Computed values

Formula  Symmetry  System  Theory  Remark  Calculated minimum vertical band gap [eV]
ZrSSe  P3m1  -  GW (G0W0 from PBE)  -  1.962
Sc5Al3N8  R-3m  at 8 GPa  PBE0  -  3.382
MoSeTe  P-6m2  -1% (0001) biaxial strain  rSCAN  -  0.668
HfPtSe4  P2/m  -1.2% (100) biaxial strain  r²SCAN+rVV10  doubtful: the gap is so narrow that the bands may be crossed or inverted  0.729
CaPbZr2O6  Pmm2  -  GGA-PBE  -  3.296
RbCSeF3  P2_1/c  -  HSE  -  4.861
K5CuSe3  P-62m  +0.75% biaxial strain in the (0001) plane  GGA-PBE  -  0.655
WMo3S8  Imm2  +2% biaxial strain in the (010) plane  PBE+D3(BJ)  -  1.252
ZnHgSeTe  P3m1  -  HSE  -  0.663
silver aluminium oxide (AgAlO2)  R3m  under an applied pressure of 1.5 GPa  HSE06@PBE  -  3.063
barium dichloride (BaCl2)  P-62m  -0.5% axial strain in the [11-20] direction  LAK  -  5.159
GaAl3P2As2  Pm  +1.6% uniaxial strain along [001]  DFT-LDA  -  1.125